First-principles data

Task: estimate the MACE-MPA-0+D3(BJ) (machine-learned potential) result for H3 Li1 S2 (C2/m, no. 12) (remark: doubtful: it relaxed to a cell whose proportions differ from the given one's by over 8%).
Answer: ΔEf -0.56 eV per atom

Task: estimate the rVV10 result for a 2D sheet of Mn2 S6 Ta1 (C2/m, no. 12) (2 layers).
Answer: near-Fermi-level density of states (DOS, window half-width ≈ 0.2 eV) 0.413 states/eV per atom, near-EF spin polarization -82.67 % and highest spin moment of any atom 2.551 μ_B

Q: What does PBEsol give for a (11-20)-oriented C2 Cr4 P1 Zn1 surface (P-6m2, no. 187) (5.7 Å film)?
A: The net magnetic moment μ is 0.35 μB per atom.

Task: estimate the HSEsol result for the (100) surface of RhAu4 (I4/m) (9.5 Å film) (remark: doubtful: it includes the strain energy of another functional's geometry).
Answer: surface energy γ 1.73 J/m²

Task: estimate the r2SCAN result for C2 Mo1 Ta1 (P-3m1, no. 164).
Answer: lattice constant a 3.016 Å and c lattice constant 5.630 Å

Q: What does DD-RSH-CAM give for an Al substitutional on Ga (site 3 of 7) in Ga7 In1 Se5 Te3 (P3m1, no. 156) (1 in 21)?
A: The theoretical largest energy gap near the Fermi level is 1.318 eV and the theoretical energy gap between occupied and unoccupied states is 1.318 eV.

Task: estimate the WC result for a Ca substitutional on Cu in roquesite (copper indium sulfide) (1 in 8).
Answer: substitutional energy -1.92 eV

Task: estimate the rVV10 result for OsSi2 (Cmce) (remark: doubtful: it includes the strain energy of another functional's geometry).
Answer: ΔEf -0.30 eV per atom
As measured, it has a formation enthalpy of -24.6 kcal/mol (298 K).

Task: estimate the LDA result for a Sb substitutional on Se (site 1 of 4) in ordered In0.75Ga0.25Se (P-6m2, no. 187) (1 in 24) (remark: doubtful: it includes the strain energy of another functional's geometry).
Answer: substitutional energy 1.40 eV

Task: estimate the LDA result for a Sn substitutional on Al in Al1 As1 In1 P1 (I212121, no. 24) (1 in 8) (remark: doubtful: it includes the strain energy of another functional's geometry).
Answer: substitutional energy 1.82 eV

Q: What does r2SCAN give for Cu2 Ni1 Ru6 (Immm, no. 71)?
A: The ΔEf is 0.14 eV per atom.

Task: estimate the PET-OMat-S (machine-learned potential) result for an In substitutional on Cd in As2 Cd1 Rb2 Sr1 (P-4m2, no. 115) (1 in 4).
Answer: substitutional energy 0.15 eV

Task: estimate the HSE06 result for neutral interstitial Cs in Cs2 F6 Hg1 (Fm-3m, no. 225) (36-atom cell) (remark: doubtful: the run may have ended in a false, metastable or unconverged electronic or spin state).
Answer: near-Fermi-level density of states (DOS, window half-width ≈ 0.4 eV) 0.483 states/eV per atom

Q: What does r2SCAN give for Ir substituting for Co in AgCoF4 (Cmmm) (1 in 4) (remark: not the ground state)?
A: The lattice constant a is 7.246 Å, the b lattice parameter is 7.390 Å, the c lattice constant is 3.171 Å, the average distance from the dopant site to its 6 nearest neighbors is 1.973 Å and the change in cell volume per atom is 3.020 %.

Q: What does revTPSS give for SnGe (P-1)?
A: The near-Fermi-level density of states (DOS, window half-width ≈ 0.4 eV) is 0.074 states/eV per atom.

Task: estimate the PBEsol result for Au substituting for Ni (site 2 of 3) in Ba6Ni5O15 (R32) (1 in 5).
Answer: substitutional energy 2.99 eV